- Mn2PdCo5 in R3m: SevenNet-l3i5 (machine-learned potential) E_form 0.03 eV/atom
- BaIn in I4/mmm: DFT-PBEsol E_form -0.47 eV/atom
- SnCs2Cl5Br in I4mm: DFT-PBEsol E_form -1.58 eV/atom
- Al2Ni2La in P4/nmm: SevenNet-0 (machine-learned potential) E_form -0.58 eV/atom
- Mo2RhCo5 in Amm2: DFT (r2SCAN) E_form 0.06 eV/atom
- IrTa4 in I4/m: PET-OMat-S (machine-learned potential) E_form -0.30 eV/atom
- TiNb2Ta2N5 in P-6m2: DFT (r2SCAN) E_form -1.42 eV/atom
- InAl2GaSb3As in Pm: DFT (r2SCAN) E_form -0.26 eV/atom
- ScMnPd2 in P4/mmm: DFT (LDA) E_form -0.51 eV/atom
- Ta4Mn in I4/m: RPA@r2SCAN E_form -0.06 eV/atom
- MgHgBeS3 in Imm2: MACE-MPA-0 (machine-learned potential) E_form -0.79 eV/atom
- MoNbSeTe3 in P-6m2: revTPSS (remark: doubtful: it includes the strain energy of another functional's geometry) E_form -0.49 eV/atom
- Al2In3BSb6 in P3m1: DFT-PBEsol E_form 0.13 eV/atom
- Cu4CaSb2 in P4_2/mnm: PET-MAD-S 1.6 (machine-learned potential) E_form -0.28 eV/atom
- CdMg4Te5 in P3m1: PET-MAD-S 1.6 (machine-learned potential) E_form -0.98 eV/atom
- AlGaAs2 in Cm: MACE-MPA-0 (machine-learned potential) E_form -0.42 eV/atom